Computed values

| Compound | Space group | System | Functional | Remark | Valence band maximum below the vacuum level [eV] | measured |
|---|---|---|---|---|---|---|
| (110)-oriented KNa$_{2}$P surface | Fm$\bar{3}$m, No. 225 | 10.1 Å thick film | HSE12s | - | 2.76 | - |
| (10$\bar{1}$1)-oriented MgZn$_{2}$N$_{2}$ surface | P$\bar{3}$m1, No. 164 | 12.8 Å thick film | r2SCAN+D3(BJ) | - | 3.87 | - |
| (110)-oriented α-PbO2-type stannic oxide surface | Pbcn, No. 60 | 7.3 Å thick film | DFT (LDA) | - | 7.64 | SnO2 (P42/mnm): ionisation energy 7.9 eV (valence band maximum relative to vacuum) |
| (110)-oriented NaCdSbS$_{3}$ surface | C2/c, No. 15 | 8.5 Å thick film | DFT-PBEsol | - | 4.83 | - |
| (11$\bar{2}$0)-oriented ordered In$_{0.8}$Ga$_{0.2}$As surface | R3m, No. 160 | 8.5 Å thick film | DFT-PBEsol | - | 4.94 | - |
| (010)-oriented Cu$_{2}$HgIn$_{2}$S$_{5}$ surface | Cm, No. 8 | 3.9 Å thick film | r2SCAN+rVV10 | - | 5.07 | - |
| (100)-oriented Rb$_{2}$PtAs$_{2}$ surface | Cmcm, No. 63 | 13.2 Å thick film | DFT-r2SCAN | - | 2.12 | - |
| (11$\bar{2}$0)-oriented lead metastannate surface | R$\bar{3}$c, No. 167 | 5.8 Å thick film | HISS | - | 6.53 | - |
| wurtzite-derived Mg2SbN3 | Cmc21 | (110) surface, 15.4 Å film | PBEsol+D3(BJ) | - | 5.31 | - |
| Hf2Zr3Se10 | C2/m | sheet, 2 layers | TASK | - | 6.02 | - |
| (010)-oriented Bi$_{3}$AsSe$_{3}$ surface | P2$_{1}$/m, No. 11 | 10.5 Å thick film | DFT-HSE06 | - | 5.01 | - |
| (11$\bar{2}$0)-oriented ordered Cd$_{0.5}$Hg$_{0.5}$Te surface | P3m1, No. 156 | 11.5 Å thick film | DFT-PBEsol | - | 5.13 | - |
| (010)-oriented MgCd$_{2}$S$_{3}$ surface | Immm, No. 71 | 10.7 Å thick film | DFT-r2SCAN | - | 5.39 | - |
| (001)-oriented lithia surface | Pnma, No. 62 | 8.7 Å thick film | DFT-PBEsol | - | 3.75 | - |
| GeTiSe$_{3}$ | R$\bar{3}$, No. 148 | 2D form, number of layers: 2 | rVV10 | - | 5.51 | - |
| CoI$_{3}$ | C2/m, No. 12 | 2D form, number of layers: 3 | revTPSS | - | 5.49 | - |
| osmium ditelluride | - | (010) surface slab, thickness ≈ 13 Å | optB88-vdW | - | 4.86 | - |
| (010)-oriented Pb$_{3}$CdSnTe$_{5}$ surface | Cm, No. 8 | 9.0 Å thick film | WC | - | 4.72 | - |
| GaAl2N3 | C2/m | (100) surface, 12.3 Å film | DFT-r2SCAN | - | 4.79 | - |
| CaAuSb | - | (10$\bar{1}$0) surface slab, thickness ≈ 8 Å | N12-SX | doubtful: this k-mesh is coarse for a metal | 4.31 | - |
| YAgSnTe3 | P21/m | (110) surface, 7.6 Å film | DFT (LDA) | - | 5.24 | - |
| (11$\bar{2}$0)-oriented SnSi$_{8}$C surface | R3m, No. 160 | 3.8 Å thick film | DFT (LDA) | - | 5.21 | - |
| YClBr2 | C2/m | sheet, 2 layers | DFT (LDA) | - | 7.79 | - |
| (11$\bar{2}$0)-oriented Cs$_{3}$K$_{2}$AuAs$_{2}$ surface | R$\bar{3}$m, No. 166 | 11.9 Å thick film | DFT-HSE06 | - | 2.32 | - |
| (010)-oriented wurtz-stannite Li$_{2}$CdGeS$_{4}$ surface | - | 13.6 Å thick film | DFT-PBEsol | - | 6.04 | - |
| BaO | - | (10-10) film, about 8 Å thick, with Pb for the outermost Ba | PBEsol+SOC | - | 4.59 | - |
| (001)-oriented UPb$_{2}$TeO$_{8}$ surface | P2$_{1}$/c, No. 14 | 11.9 Å thick film | TASK | - | 6.06 | - |
| (10$\bar{1}$1)-oriented lanthanum lutetium oxide surface | R$\bar{3}$, No. 148 | 9.6 Å thick film | DFT-HSE06 | - | 4.77 | - |
| (11$\bar{2}$0)-oriented CsLiTlBi surface | R3m, No. 160 | 9.8 Å thick film | HSE12 | - | 3.35 | - |
| (110)-oriented magnesium tin nitride surface | I$\bar{4}$2d, No. 122 | 3.4 Å thick film | DFT-PBEsol | - | 5.42 | - |
| (010)-oriented Cs$_{2}$SnZn$_{2}$Te$_{4}$ surface | C2/m, No. 12 | 9.0 Å thick film | DFT (LDA) | - | 4.19 | - |
| HfSeTe | Cm, No. 8 | 2D form, number of layers: 2 | HSEsol | doubtful: this k-mesh is coarse for a metal | 5.10 | - |